Calculated properties

HSE06-D3//r²SCAN+rVV10 gives MoO₂Cl₂ on clean Si(111)-(2×2) with adatoms and rest atoms (not dissociated, surface concentration 0.65E14 cm-2) (remark: the same calculation in r2SCAN+rVV10 missed its lab check; not fully relaxed; at best metastable, as a reacted form is lower in r2SCAN+rVV10) an adsorption energy (negative if bound) of -3.57 eV.
r²SCAN on HSE06 geometries gives an Os-on-Ga substitution in GaN (charge +3, spin 1, about C3v symmetry, nucleus: Ga with 4 N at 1.91 to 2.07 Å, 3.27 Å from the atom with the most spin, mean of 6 alike) a quadrupole coupling eQVzz/h of ⁶⁹Ga of 41.2 MHz and a net spin on the atom (in its Voronoi cell) of 0.014 electrons.
transition-state theory on ωB97M(2)//PBE0-D3(BJ) predicts that the gas-phase reaction Sc(OMe)3 → ScH(OMe)2 + HCHO (remark: not checked against measurements; the saddle lies below the separated products) has a log10 of the high-pressure rate constant in s⁻¹ (200 °C) of -11.1, a log10 of the high-pressure rate constant in s⁻¹ (300 °C) of -5.9 and a log10 of the high-pressure rate constant in s⁻¹ (400 °C) of -2.3.
r²SCAN on r²SCAN+rVV10 geometries gives a C atom (in C2H5N; bonded to 2 H and N, and to 2 Co of the surface) of the adsorbed product of the step NMe2* → MeN=CH2* + H* (earlier: NMe2 is adsorbed alone) on bare Co(0001) (coverage 1.19 per nm²) (remark: the product may have lower forms) a Bader charge of C (ground state) of 0.23 e, a Bader charge of C (with the core hole, counting its charge) of -0.79 e and an adsorbate's gain of Bader electrons with the core hole (which overstates the charge transfer) of 0.86.
binary-encounter-Bethe (BEB) theory on G0W0 levels//ωB97X-D3(BJ) gives gaseous Ge(allyl)2 (name: bis(allyl)germanium) (remark: not checked against measurements) an electron-impact ionization rate coefficient (Maxwellian electrons, kT = 2 eV) of 1e-15 m³/s, an electron-impact ionization rate coefficient (Maxwellian electrons, kT = 3 eV) of 6.6e-15 m³/s, an electron-impact ionization rate coefficient (Maxwellian electrons, kT = 5 eV) of 3.6e-14 m³/s and an electron-impact ionization rate coefficient (Maxwellian electrons, kT = 10 eV) of 1.6e-13 m³/s.
transition-state theory with Eckart tunneling on PBE0-D3(BJ)//ωB97X-D3(BJ) gives the gas-phase ligand exchange Cu(dmap)2 + SiH2I2 → Cu(dmap)I + SiH2IOCH(CH2N(CH3)2)(CH3) (dmap: 1-dimethylamino-2-propoxide) (remark: not checked against measurements; part of the path wasn't followed, so the barrier may be higher; overstated, as the saddle lies below the reactants) a log10 of the rate constant in cm³ molecule⁻¹ s⁻¹ (100 °C, high-pressure limit) of -9.8, a log10 of the rate constant in cm³ molecule⁻¹ s⁻¹ (200 °C, high-pressure limit) of -10.5, a log10 of the rate constant in cm³ molecule⁻¹ s⁻¹ (300 °C, high-pressure limit) of -11.4 and a log10 of the rate constant in cm³ molecule⁻¹ s⁻¹ (400 °C, high-pressure limit) of -12.2.
r²SCAN+rVV10 gives the reaction ZrH* + 3 F* → Zr vacancy + ZrHF3(g) at a top Zr atom (originally bonded to 6 F) on ZrF₄ in the amorphous phase (1.39 nm² supercell) (remark: not checked against measurements; one site of one small amorphous model) a desorption energy of the etch product of 3.15 eV.
r²SCAN ΔSCF on HSE06 geometries predicts that a Si atom (bonded to 3 N at 1.72 to 1.82 Å; 1.7 Å from the defect's centre; 0.8 Å into the amorphous Si3N4 from the interface at the N face (000-1) of Al0.25Ga0.75N) at an N vacancy (charge +1; 0.8 Å into the Al0.25Ga0.75N from the interface at the N face (000-1) of Al0.25Ga0.75N) in a stack of Al₀.₂₅Ga₀.₇₅N with Si₃N₄ films on its polar faces (remark: atoms' shifts narrowly missed their lab check; one small model of the interface; the frozen core made Si's shifts 12% too large in test molecules) has a core-level Si 2p binding-energy shift (relative to the mean line inside the amorphous Si3N4 without the defect) of 0.14 eV.
r²SCAN with HSE06 band edges predicts that a Pd-on-Ga substitution in cubic GaAl₃P₄ [P-43m] (ordered alloy, at the chemical-potential limit that minimizes the defect formation energy, μ_Pd = -0.74 eV and μ_Ga = -0.68 eV referenced to the elements) (remark: not checked against measurements) has a formation energy with Fermi level at valence band top (charge +2) of 1.89 eV, a formation energy with Fermi level at valence band top (charge +1) of 1.97 eV, a formation energy with Fermi level at valence band top (charge 0) of 2.47 eV, a formation energy with Fermi level at valence band top (charge -1) of 3.62 eV, a formation energy with Fermi level at valence band top (charge -2) of 5.54 eV and a formation energy with Fermi level in mid gap of 2.46 eV.
rev-vdW-DF2 predicts that Me-amd elimination, SiCl₃N(C(CH₃)(NCH₃))(CH₃)* → Me-amd* + SiCl₃*, on Ni/Si-terminated NiSi(010) (b < a < c axis convention) (Me-amd: N,N'-dimethylacetamidinate) (remark: this method missed its lab check; the saddle is mainly another motion than the bond's breaking) has an energy of the transition state relative to the gas-phase reactant of -0.58 eV.
r²SCAN+rVV10 predicts that the band of the antisymmetric deformation of CH3 bonded to C (one mode per cell) at the reacting site before the step Et* → CH2=CH2* + H* (earlier: Et is adsorbed alone) on bare Mo(110) (1.1 nm² cell) (remark: such values missed their lab check in r2SCAN+rVV10) has a harmonic wavenumber of 1343 cm-1 and a harmonic wavenumber with D in place of H of 959 cm-1.
r2SCAN meta-GGA gives vacancy-mediated migration of Li in trigonal W₂C [P-31m] (occupying the W lattice site, associated with a missing W atom) (remark: this method missed its lab check) an activation energy of diffusion at a fixed vacancy concentration of 3.02 eV.